* a-In-Ga-O (cation ratio In:Ga = 3:1), O atom (bonded to 4 In; 2.81 Å from the defect) at interstitial H (charge -1; as H on metal; nearest metals In at 1.8 Å, In at 2.1 Å, In at 2.8 Å, In at 2.9 Å and In at 3.5 Å): r2SCAN (remark: such values missed their lab check; a learned potential made the glass; usually not the lowest form at this charge; the sign means little, as η is near 1) quadrupole coupling C_Q of ¹⁷O 2.47 MHz, field-gradient asymmetry η 0.95
* hydroxylated m-HfO2(-111) termination (per nm²: 2.3 terminal OH, 2.3 μ-OH, 2.3 H2O), C atom (in C4H12NSi; bonded to 3 H and C; one of 2 alike) of the adsorbed product of the step O-H* + SiH2(NEt2)2 → O-SiH2(NEt2)* + HNEt2, adsorbed at an areal density of 0.76/nm²: PBEsol ΔSCF on r2SCAN+rVV10 geometries (remark: not checked against measurements; the product may have lower forms) core-level C 1s binding-energy shift (relative to C bonded to 3 H and C in gaseous SiH2(NEt2)2) -0.48 eV
* wurtzite AlN (No. 186), boron–vacancy defect pair (B_Al–V_N), charge +2, spin 1/2, about Cs symmetry, nucleus: Al with 4 N at 1.88 to 1.91 Å, 3.0 Å from the atom with the most spin, mean of 2 alike: HSE06 (remark: the isotropic part lacks core polarization) principal ²⁷Al hyperfine value (smallest in size) 10.5 MHz, principal ²⁷Al hyperfine value (middle in size) 10.6 MHz, principal ²⁷Al hyperfine value (largest in size) 13.1 MHz
* a layer of atomic N on the Mo/Si-terminated tetragonal MoSi2(110) surface, 9.3 N atoms/nm²: r2SCAN+rVV10 on rescaled rev-vdW-DF2 geometries (remark: the same calculation in rev-vdW-DF2 missed its lab check on pure metals; the layer reconstructs the surface, and other reconstructions may be lower; metastable, as a structure with another adatom moved lies lower) mean adsorption energy per N atom (N taken from gaseous NH3 minus 3/2 H2, negative if exothermic) 0.28 eV
* Zr3Al (No. 221), chemical (antisite) disorder, long-range atomic order 0.00, ordered limit 1, random limit 0: PBEsol (remark: a cell changed shape, which a film might not allow) density 6.04 g/cm³, volume change from the perfect crystal with as many sites (uncertain by 0.5 points or more) 1.8 %
* bare RuAl(110), C atom (in CO; bonded to O, and to Ru of the surface; one of 2 alike) of reacted dicobalt hexacarbonyl tert-butylacetylene (split into C10H9Co2O4 (on Al and Ru), 2 × CO (on Ru) and H (on Ru)), coverage 1.00 per nm²: RPBE ΔSCF on r2SCAN+rVV10 geometries (remark: not checked against measurements; other products may be lower) core-level C 1s binding-energy shift (relative to C bonded to O and Co in gaseous CCTBA, a mean over 6 such atoms, after adding the adsorbate-free surface's work function) -2.74 eV
* MFM capacitor at V = 0 (film: Pca21 Hf0.5Zr0.5O2 (001), both electrodes: TaN (111) with Ta termination), 8 cation planes thick, ordered alloy, rock-salt TaN strained to fit the film, abrupt single-domain model, polarization counted from cubic fluorite, with 1/2 O removed and 1/2 F added for each outermost cation at its top interface, polarized toward the top interface, at the interface that the polarization points away from: r2SCAN+rVV10 (remark: not checked against measurements; an electrode reconstructed) areal density of contacts from the film's O to the electrode's Ta 22.7 per nm², shortest length of contacts from the film's O to the electrode's Ta 2.10 Å, mean length of contacts from the film's O to the electrode's Ta 2.19 Å, areal density of contacts from the film's Hf to the electrode's Ta 13.9 per nm², shortest length of contacts from the film's Hf to the electrode's Ta 2.94 Å, mean length of contacts from the film's Hf to the electrode's Ta 3.55 Å
* decomposition of surface-bound CH3C(CH3)O to surface-bound CH3C(CH2)O and hydrogen adatom on W(110): r2SCAN+rVV10//rev-vdW-DF2 (remark: the same calculation in rev-vdW-DF2 missed its lab check) activation barrier from the adsorbed reactant 0.43 eV, energy of the transition state relative to the gas-phase reactant -1.83 eV
* HfSiO4 (No. 141), nitrogen–silicon defect pair (N_O–Si_Hf), net charge -1 e: r2SCAN (remark: such values missed their lab check, which had only other elements) initial-state Hf 4f binding-energy shift from the perfect crystal (one atom 2.5 Å from the defect's centre) -0.54 eV
* Ti2AlN (No. 194), F bound to the Al vacancy, F coordinated by 3 Ti, vacancy formation energy included, F from HF releasing H2, removed Al referenced to elemental Al: PBEsol on rescaled r2SCAN geometries (remark: not checked against measurements) solution energy (without zero-point energy) 1.62 eV, solution energy (with zero-point energy from r2SCAN) 1.57 eV
* single Sn interstitial in H-free a-SiOC containing 9% C, electron chemical potential at midgap: HSE06 on r2SCAN geometries (remark: not checked against measurements; the glass is a bond-switching model; no lower charge was tried) most stable charge state 0.00 e
* α-cristobalite SiO2(101) surface with 4.9 single silanol groups per nm², surface O atom (bonded to Si, and to Sb of the adsorbate; 0.3 Å below the adsorbate-free surface's top heavy atom) beside the adsorbed product of the step O-Sb(OEt)2* + H → O-Sb(OEt)* + EtOH (earlier: Sb(OEt)3 binds at O-H and loses OEt as EtOH), adsorbed at an areal density of 0.61/nm²: r2SCAN on r2SCAN+rVV10 geometries (remark: the product may have lower forms; less sure, as electrons probably drifted into a level that the hole pulls down) Bader charge of O (with the core hole, counting its charge) -0.86 e